Calculations on an O atom (bonded to 4 In; 3.23 Å from the defect) at an O vacancy (charge 0; the missing O was bonded to 3 In; nearest metals In at 1.5 Å, In at 2.0 Å, In at 2.3 Å, In at 3.4 Å and In at 3.6 Å) in amorphous form of In2O3 with r2SCAN (remark: not checked against measurements; a learned potential made the glass; it may ionize in a larger cell; with the core hole its sign may differ) yield an initial-state O 1s binding-energy shift (relative to its element's mean in the defect-free film) of 0.34 eV and an initial-state O 1s binding-energy shift (relative to the same atom without the defect) of 0.10 eV.